wolframite-type MoMgO4 (P2/c), Na substituting for Mo (NaMo), 1 in 4 by SCAN+rVV10 -> net magnetic moment of the simulation cell (spin only) 5 μB, maximum local spin moment 0.761 μB
Al3CuCa2(10-10) (P63/mmc), 4.8 Å film by DFT-r2SCAN -> E_vac − EF 3.16 eV
Pt3TiSi6(11-20) (P3m1), 5.7 Å film by MACE-MPA-0 (machine-learned potential) -> surface formation energy 1.20 J/m^2
Na2CdSTe (P3m1), (11-20) surface, 9.1 Å film by DFT-HSE06 -> electron affinity χ 2.56 eV
IrRbPoO6 (P312) by B3LYP -> calculated widest DOS gap near the Fermi level EF 1.191 eV, calculated HOMO-LUMO energy gap ΔEHL 1.191 eV, maximum local spin moment 1.111 μB
TaCrGa (C2/m) by MS-PBEl -> electronic density of states near the Fermi level (within about 0.4 eV) 0.672 states/eV per atom
CaLaIrCu (Amm2), (010) surface, 10.1 Å film by DFT-PBEsol -> E_vac − EF 3.32 eV
InCu2Sc2(101) (P4/mbm), 12.3 Å film by r²SCAN+SOC (remark: doubtful: it includes the strain energy of another functional's geometry) -> surface formation energy 1.51 J/m^2
Pd5Se4 (P21/c), (010) surface, 9.2 Å film by optB88-vdW (remark: doubtful: it includes the strain energy of another functional's geometry) -> surface formation energy 1.07 J/m^2
Sc6As5Te (C2/m), W substituting for Sc (WSc) (site 2 of 2), 1 in 18 by HISS -> electronic density of states near the Fermi level (within about 0.4 eV) 0.169 states/eV per atom
PdY2Ge(010) (P21/m), 12.8 Å film by optB88-vdW -> calculated E_gap 0.00 eV
CoIr2Mn (P4/mmm), neutral Mn vacancy (VMn), 32-atom cell, from the pure elements by DFT-r2SCAN -> defect formation energy 2.99 eV
ordered AuBr0.5I0.5 (P42cm), two-dimensional crystal, 1 layer by optB88-vdW -> electron effective mass m* 1.14 m_0
NiLa2N2 (I4/mmm), C substituting for N (CN), 1 in 10 by r²SCAN+rVV10 (remark: doubtful: the average over energy may be far from the value at the Fermi level itself, and can even change the other way) -> electronic density of states near the Fermi level (within about 0.4 eV) 0.466 states/eV per atom
V2Se (P4/nmm), two-dimensional crystal, 2 layers by HISS+SOC -> E_vac − EF 4.14 eV
Ti2Ge(101) (I4/mcm), 11.7 Å film by DFT-HSE06 -> E_vac − EF 3.62 eV